DFT results

YCo2In (space group Pmma), (001) surface, 7.1 Å film by DFT (r2SCAN) => density of states N(E) averaged over approximately E_F ± 0.2 eV 0.654 states/eV per atom, spin polarization around the Fermi energy -5.80 %, highest spin magnetic moment among all atomic sites 1.881 μ_B
Mg2Fe3P (space group No. 166), neutral antisite Mg on the Fe sublattice, 24-atom simulation cell, with respect to the elemental phases by mBEEF (remark: not the ground state; doubtful: it includes the strain energy of another functional's geometry) => defect formation energy 0.72 eV
Ag2InNiF8 (space group No. 10), neutral F monovacancy (next to 1 In and 1 Ni), simulation box of 24 atoms by r²SCAN+rVV10 => density of states N(E) averaged over approximately E_F ± 0.4 eV 0.327 states/eV per atom, spin polarization around the Fermi energy -6.83 %, net spin magnetisation per cell 3.877 μ_B, highest spin magnetic moment among all atomic sites 1.765 μ_B
KMgSbCl6 (space group No. 149) by PET-OMat-S (machine-learned potential) => isotropic shear modulus μ (Hill approximation) 6.07 GPa, Hill-averaged Young's modulus 16.04 GPa, C11 31.99 GPa, C12 18.38 GPa, C13 9.25 GPa, C33 14.18 GPa
InAl5As6 (space group No. 146) by DFT (r2SCAN) => calculated max. energy gap near E_F 1.939 eV, calculated E_gap (HOMO-LUMO) 1.939 eV
(101)-oriented Ru2Al3 surface (space group No. 139), slab thickness = 12.0 Å by DFT-PBEsol => vacuum work function 4.06 eV
Gd3AlO (space group No. 21), Co incorporated on the Al sublattice, sublattice concentration 1/6 by hybrid DFT (HSE06) => net spin magnetisation per cell 1.754 μ_B, highest spin magnetic moment among all atomic sites 7.096 μ_B
Ti2AlO (space group P63/mmc), neutral Ti vacancy, 32-atom cell by SCAN+rVV10 => density of states N(E) averaged over approximately E_F ± 0.4 eV 0.572 states/eV per atom
barium pyroselenite (space group No. 15) by rVV10 => average volume per atom 16.6 A^3/atom
ordered In0.25Al0.75As0.5Sb0.5 (space group No. 35), neutral As monovacancy, simulation box of 32 atoms by hybrid DFT (HSE06) (remark: doubtful) => net spin magnetisation per cell 0.500 μ_B, highest spin magnetic moment among all atomic sites 0.038 μ_B
In2GaP2As (space group No. 6), neutral P monovacancy (site 2 of 4), 24-atom simulation cell, with respect to the elemental phases by DFT (r2SCAN) => defect formation energy 2.84 eV
Ru2Al11Pb (space group No. 44), closely spaced dopants by HSEsol+SOC => density of states N(E) averaged over approximately E_F ± 0.4 eV 0.291 states/eV per atom
ordered Si0.5Ge0.25Sn0.25 (space group No. 1), Mg incorporated on the Sn sublattice (next to 4 Si), sublattice concentration 1/8 by HSEsol => calculated max. energy gap near E_F 0.455 eV
(001)-oriented Ca3FeN3 surface (space group No. 63), slab thickness = 7.4 Å by PET-OMat-S (machine-learned potential) => surface energy per unit area 0.70 J/m2
(100)-oriented YRh2GaSi surface (space group No. 129), slab thickness = 6.1 Å by r²SCAN+SOC => density of states N(E) averaged over approximately E_F ± 0.2 eV 0.418 states/eV per atom
(100)-oriented SrMgPd2Ga surface (space group No. 119), slab thickness = 6.3 Å by hybrid DFT (HSE06) (remark: doubtful: it includes the strain energy of another functional's geometry) => surface energy per unit area 0.89 J/m2
(010)-oriented ordered Sc0.8Ga0.2N surface (space group No. 71), slab thickness = 8.9 Å by DFT-PBEsol => calculated smallest direct gap 0.467 eV
NiAuSn4 (space group No. 14) by DFT (r2SCAN) => density of states N(E) averaged over approximately E_F ± 0.4 eV 0.400 states/eV per atom
Rh2ZnIn5 (space group No. 84) by r²SCAN+rVV10 => formation energy from the elements -0.38 eV atom⁻¹
YZr2Ga, (110)-cut slab, film thickness ~8 Å, plane indexed on the ordered lattice, Hf replacing the outermost Zr atoms by MS-PBEl => vacuum work function 3.10 eV
AuCu2InS4 (space group No. 121) by AM05 (remark: doubtful: the average over energy may be far from the value at the Fermi level itself, and can even change the other way) => density of states N(E) averaged over approximately E_F ± 0.4 eV 0.566 states/eV per atom
(110)-oriented Hf2ZnIn surface (space group No. 123), slab thickness = 10.7 Å by HISS => density of states N(E) averaged over approximately E_F ± 0.2 eV 0.765 states/eV per atom
SrMoNiP2 (space group No. 119), neutral C interstitial defect, 25-atom simulation cell, with respect to the elemental phases by PET-OMat-S (machine-learned potential) => defect formation energy 1.21 eV
ordered Zr2PtPdAl0.5Ga1.5 (space group No. 44) by PET-OMAD-S (machine-learned potential) => average volume per atom 16.8 A^3/atom